Simulation summary

* hexagonal Sr6RhSb2 (P-62m, No. 189): r2SCAN+rVV10 log moment slope with log volume 2.20, hydrostatic bulk modulus 32.7 GPa
* tetragonal Ti4CrAl3 (P4/mmm, No. 123): r2SCAN log moment slope with log volume 4.37, hydrostatic bulk modulus 122 GPa
* monoclinic Co2Rh (C2/m, No. 12): r2SCAN log moment slope with log volume 0.59, hydrostatic bulk modulus 209 GPa
* orthorhombic V2WCr3 (Cmmm, No. 65): r2SCAN log moment slope with log volume 5.48, hydrostatic bulk modulus 169 GPa
* orthorhombic Ti3TaMn4 (Pmmm, No. 47): r2SCAN log moment slope with log volume 4.14, hydrostatic bulk modulus 141 GPa
* orthorhombic Ag2(BF4)F2 (Pmc21, No. 26): r2SCAN log moment slope with log volume 0.01, hydrostatic bulk modulus 41.4 GPa
* orthorhombic MnFe5Al4 (Pmm2, No. 25): r2SCAN log moment slope with log volume 0.88, hydrostatic bulk modulus 129 GPa
* tetragonal Fe2AlGe (P4/mmm, No. 123): r2SCAN log moment slope with log volume 2.39, hydrostatic bulk modulus 115 GPa
* quadruple perovskite TmCu3Mn4O12 (Im-3): r2SCAN+U (remark: 4f moments left out) log moment slope with log volume 0.74, hydrostatic bulk modulus 223 GPa
* tetragonal AlMoO(PO4)2 (P4/ncc, No. 130): r2SCAN+U log moment slope with log volume 0.08, hydrostatic bulk modulus 31.7 GPa
* tetragonal ordered Sc3Ga0.5Al0.5 (P4/mmm, No. 123): r2SCAN log moment slope with log volume 0.61, hydrostatic bulk modulus 65.6 GPa
* Ti6IrSn (Pm-3): r2SCAN log moment slope with log volume 11.4, hydrostatic bulk modulus 141 GPa
* BaLaMn2O6 (P4/mmm): r2SCAN+U log moment slope with log volume 0.49, hydrostatic bulk modulus 174 GPa
* tetragonal Sr2CrPt4Ge3 (P-4m2, No. 115): r2SCAN log moment slope with log volume 0.43, hydrostatic bulk modulus 107 GPa
* orthorhombic MnCuP (Pnma, No. 62): r2SCAN log moment slope with log volume 0.58, hydrostatic bulk modulus 100 GPa
* tetragonal Fe5SiB2 (I4/mcm, No. 140): r2SCAN log moment slope with log volume 0.88, hydrostatic bulk modulus 205 GPa
* tetragonal Zr4CrZn3 (P4/mmm, No. 123): r2SCAN log moment slope with log volume 2.82, hydrostatic bulk modulus 107 GPa
* hexagonal TiCoAl (P-62m, No. 189): r2SCAN log moment slope with log volume 4.34, hydrostatic bulk modulus 147 GPa
* cubic V6GaAs (Pm-3, No. 200): r2SCAN log moment slope with log volume -0.07, hydrostatic bulk modulus 193 GPa
* HfCr6Ge6 (Amm2): r2SCAN log moment slope with log volume 2.36, hydrostatic bulk modulus 88.4 GPa
* Eu (Cmme): r2SCAN log moment slope with log volume -0.01, hydrostatic bulk modulus 15.2 GPa; vs measured: Eu (Im-3m): bulk modulus = 8.3 GPa
* monoclinic FeInAlF6 (C2, No. 5): r2SCAN+U log moment slope with log volume 0.00, hydrostatic bulk modulus 38.0 GPa
* TaNbFe4 (F-43m): r2SCAN log moment slope with log volume 1.18, hydrostatic bulk modulus 191 GPa
* orthorhombic Zr6FeCo (Amm2, No. 38): r2SCAN log moment slope with log volume 2.75, hydrostatic bulk modulus 101 GPa